PBE+D3(BJ) predicts that VPtTe4 (P2/m) (+1% biaxial strain in the (001) plane) has a largest V–ligand distance in the first coordination shell of 2.720 Å and a strain along the (001) plane normal of -1.062 %.
GGA-PBEsol predicts that NbV2Si6 (C222, #21) has a largest V–ligand distance in the first coordination shell of 2.722 Å.
GGA-PBEsol predicts that VWN2 (Pmm2, #25) (ε_biax = +0.8% in the (001) plane) has a largest V–ligand distance in the first coordination shell of 2.117 Å and a strain along the (001) plane normal of -0.432 %.
GGA-PBE gives TiV2NbO8 (C2/m, #12) (ε_biax = +1% in the (010) plane) a largest V–ligand distance in the first coordination shell of 2.031 Å and a strain along the (010) plane normal of -0.592 %.
PBE+D3(BJ) gives Hf2VS6 (C2/m) (+1.2% biaxial strain in the (010) plane) a largest V–ligand distance in the first coordination shell of 2.407 Å and a strain along the (010) plane normal of -0.306 %.
r²SCAN predicts that TaVO5 (P21/m) (at 5 GPa) has a largest V–ligand distance in the first coordination shell of 1.982 Å and a volume change of -2.768 %.
GGA-PBEsol predicts that VNbSe4 (Cmmm, #65) (ε_biax = -1% in the (001) plane) has a largest V–ligand distance in the first coordination shell of 2.458 Å and a strain along the (001) plane normal of 0.798 %.
PBE+D3(BJ) gives VW2NbS8 (Pmm2, #25) a largest V–ligand distance in the first coordination shell of 2.363 Å.
DFT-LDA gives HfTiV2O8 (Imm2, #44) a largest V–ligand distance in the first coordination shell of 1.967 Å.
GGA-PBEsol gives CoVO4 (Cmmm, #65) (ε_biax = -1% in the (010) plane) a largest V–ligand distance in the first coordination shell of 1.876 Å and a strain along the (010) plane normal of 0.427 %.
r²SCAN predicts that Ta4VC5 (C2/m, #12) (pressure: 6 GPa) has a largest V–ligand distance in the first coordination shell of 2.183 Å and a volume change of -1.809 %.
r²SCAN predicts that Ta2NbVO10 (Pm, #6) (ε_biax = +1% in the (100) plane) has a largest V–ligand distance in the first coordination shell of 2.064 Å and a strain along the (100) plane normal of -0.611 %.
GGA-PBEsol gives HfVO4 (Cmmm, #65) (uniaxially strained by +0.75% along [001]) a largest V–ligand distance in the first coordination shell of 1.968 Å and an average Poisson strain of -0.277 %.
GGA-PBEsol gives MnVP2 (Pmn21, #31) a largest V–ligand distance in the first coordination shell of 2.381 Å.
PBE+D3(BJ) gives VCl2 (C2/m) (+2.25% biaxial strain in the (001) plane) a largest V–ligand distance in the first coordination shell of 2.476 Å and a strain along the (001) plane normal of -1.817 %.
r²SCAN gives Ta3VO10 (Pm, #6) (pressure: 20 GPa) a largest V–ligand distance in the first coordination shell of 1.705 Å and a volume change of -7.937 %.